DFT results

Formula & Symmetry & Case & Functional & Remark & Result \\
\hline
one adsorbed Au atom on a (110)-oriented W substrate compressed by 3% along both in-plane directions & - & - & r2SCAN+rVV10 & - & d_min(adatom–W) at the saddle point of the lowest-energy hopping path 2.62 Å; adatom height at the transition state of the easiest hop, relative to the clean surface's outermost atom 2.27 Å; Bader charge at the transition state for the most favourable hop -0.46 e; magnitude of the adatom's Hirshfeld magnetic moment (spin only) at the easiest hop's transition state 0.00 μ_B \\
wurtzite ZnO & No. 186 & nearest-neighbor Si_Zn–Va_O pair, total magnetization (μB): 1 for q = +3, 0 for q = +2 & HSE06 & one charge is never the lowest (negative U); the pair isn't bound at some charges; such energies were too low in their lab check & vertical optical emission energy, conduction band to defect, charge +3 before capture 0.40 eV; vertical optical transition energy for electron ionization at q = +2 2.36 eV; Eem for hole capture at q = +2 (vertical, if radiative) 0.19 eV; Franck-Condon photoionization energy for hole release from charge +3 2.14 eV \\
A-type La₂O₃ & - & Sn_La defect, charge 0, spin 1/2, about C3v symmetry, nucleus: La with 7 O at 2.40 to 2.74 Å, 5.63 Å from the atom with the most spin, mean of 3 alike & HSE06 & this charge is never the stable one; the isotropic part lacks core polarization & A_iso(¹³⁹La) 13.8 MHz; anisotropic HF constant b of ¹³⁹La (defined by A∥ = a + 2b) 1.47 MHz \\
H₂/Rh(111) (methylcyclopentadienyl precoverage 2.5 nm⁻²) & - & supercell area of 1.57 nm² & rev-vdW-DF2 & an adsorbed state may be short-lived; only a state on top of the layer, and a chemisorbed one may have been missed; it may split as it lands & H–H bond length in the adsorbate 0.75 Å \\
freestanding (101)-oriented tetragonal ZrO₂ (P42/nmc) thin film with a thickness of 6 cation layers & - & Si-doped, 1 Si for Zr per 91 Å² cell, dopants in the second cation plane, bare, 1 × 2 lateral supercell, indexing cell 3.6 × 3.6 × 5.2 Å & PBEsol on r2SCAN+rVV10 geometries & the same calculation in r2SCAN+rVV10 missed its lab check & segregation energy E_seg with respect to the middle of the film (negative values favor segregation) -0.231 eV per Si \\
tetragonal (P42/nmc) Hf0.5Zr0.5O2 with Sc on 6.25% of the cation sites and Cl on 3.12% of the anion sites & - & stress-free, one quasi-random Hf15Zr15Sc2O62Cl2 cell & LDA & the same calculation in r2SCAN+rVV10 missed its lab check; the tetragonal cell is distorted, and is tetragonal only on average & average low-frequency dielectric constant at constant strain 30.6; lowest principal static dielectric constant at constant strain 21.4; intermediate principal value of the clamped static dielectric tensor 33.2; maximum principal static dielectric constant, strain-clamped 37.1 \\
polar Pca2₁ phase of ZrO₂ with 6.25 cat.% In and compensating vacancies on 1.56% of O sites & - & (001)-oriented film at +2% biaxial strain, single Zr₃₀In₂O₆₃ special quasirandom structure, lowest unconstrained polarization-switching path found for 32 formula units & PBEsol & not checked against measurements; the path passes a structure below both polar states; the saddle is unconfirmed & switching barrier Eb 6.0 meV per formula unit \\
amorphous phase of In-Ga-Zn-O with 4:1:1 cation stoichiometry & - & O atom (bonded to 3 In; 2.83 Å from the defect) at an O vacancy holding one H (charge -1; as H on metal; the missing O was bonded to 4 In; nearest metals In at 1.9 Å, In at 1.9 Å, In at 2.2 Å, In at 2.7 Å and In at 3.9 Å) & r²SCAN & such values missed their lab check; a learned potential made the glass; it may ionize in a larger cell; metals trap two of the electrons, and in HSE06 such forms are almost never as stable as charge +1 & electric quadrupole coupling constant C_Q of the O-17 nucleus 5.20 MHz; quadrupole asymmetry parameter η 0.69 \\